- stannic sulfide (SnS2), nanosheet: GGA-PBE lattice parameter along the a axis 3.697 angstrom, average nearest-neighbor distance ⟨d_NN⟩ 2.596 angstrom, thickness d from the bottommost to the topmost atom 2.954 angstrom
- V2Cl (C222): GGA-PBE density of electronic states g(E) within roughly 0.2 eV on either side of the Fermi level 1.058 states/eV per atom, mean Fermi velocity ⟨v_F⟩ 2.227 10⁵ m/s
- Rb2TlSbCl6 (Fm-3m): GGA-PBEsol theoretical smallest direct gap 1.081 eV
- Na3AsTe4 (P-421c): GGA-PBEsol (remark: doubtful: it includes the strain energy of another functional's geometry) enthalpy of formation -0.45 eV atom⁻¹
- chalcopyrite magnesium silicon diphosphide, +1.6% uniaxial strain along [001], other dimensions held: SCAN hole eff. mass (directional harmonic avg.) 0.367 m₀, E(ε) − E(0) 1.488 meV per atom, uniaxial stress (tension positive) 1.472 GPa
- Mg2PdZn (P4/mmm): revPBE lowest Γ-point phonon frequency excluding acoustic modes (imaginary reported as negative) 101.1 cm^-1
- TaWS2Se2 (P3m1): PBE+D3(BJ) density of electronic states g(E) within roughly 0.2 eV on either side of the Fermi level 0.429 states/eV per atom
- Hf2Zr3TiN6 (P3m1), -3.6% biaxial strain in the (0001) plane, other dimensions held: GGA-PBEsol average nearest-neighbor distance ⟨d_NN⟩ 2.170 angstrom, d_min(Hf–first shell) 2.171 angstrom, first-shell Hf bond distance (max.) 2.179 angstrom
- Ti2SiGe (C2/m), -1% biaxial strain in the (001) plane: r²SCAN lowest Γ-point phonon frequency excluding acoustic modes (imaginary reported as negative) 23.53 cm^-1
- epsilon-elemental iron, +2.25% biaxial strain in the (10-10) plane, other dimensions held: SevenNet-0 (machine-learned potential) E(ε) − E(0) 5.005 meV per atom, mean in-plane stress (negative in compression) 1.897 GPa
- Ni2CuSn (Pmm2), on the lattice of Ag2CuSn: GGA-PBEsol density of electronic states g(E) within roughly 0.2 eV on either side of the Fermi level 0.935 states/eV per atom
- dipalladium silicide (Pd2Si) (P63/mmc): SCAN density of electronic states g(E) within roughly 0.2 eV on either side of the Fermi level 0.426 states/eV per atom
- Na3PO4 (I-42m): DFT-LDA effective mass of electrons 0.48 m₀
- Ga4N2PAs (I-42m), +3% biaxial strain in the (110) plane, other dimensions held: r²SCAN average nearest-neighbor distance ⟨d_NN⟩ 2.160 angstrom, d_min(N–first shell) 2.081 angstrom, first-shell N bond distance (max.) 2.119 angstrom
- NiNaF3 (Pm-3m): r²SCAN (remark: doubtful) theoretical band gap 0.00 eV
- Bi2TiAlO6 (P4/mmm): SevenNet-l3i5 (machine-learned potential) (remark: without LO-TO splitting) top zone-centre optical mode 718 cm^-1
- ZrWN2 (P-6m2), at 7.5 GPa: GGA-PBE density of electronic states g(E) within roughly 0.2 eV on either side of the Fermi level 0.186 states/eV per atom
- Ti4Si3Ge (P2/m), -1.2% biaxial strain in the (001) plane: r²SCAN density of electronic states g(E) within roughly 0.2 eV on either side of the Fermi level 0.495 states/eV per atom
- CuPt-ordered In2PAs (R3m): GGA-PBE cell volume per atom 27.8 Å³ per atom
- WMo3S8 (Imm2), -1% biaxial strain in the (010) plane: PBE+D3(BJ) E(ε) − E(0) 3.413 meV per atom, mean in-plane stress (negative in compression) -2.976 GPa
- rock-salt HfN (Fm-3m): GGA-PBEsol (remark: doubtful) average nearest-neighbor distance ⟨d_NN⟩ 2.253 angstrom
- TiSi3C4 (P3m1): GFN1-xTB (tight binding) hole eff. mass (directional harmonic avg.) 1.250 m₀, Voigt–Reuss–Hill shear modulus 91.20 GPa, VRH Young's modulus 235.7 GPa, stiffness matrix element C11 358.9 GPa, stiffness matrix element C12 130.8 GPa
- ScAlBN3 (P3m1): PET-OMAD-S (machine-learned potential) (remark: without LO-TO splitting) top zone-centre optical mode 1030 cm^-1
- PbCd2SeTe2 (Cm): GGA-PBEsol theoretical band gap 0.81 eV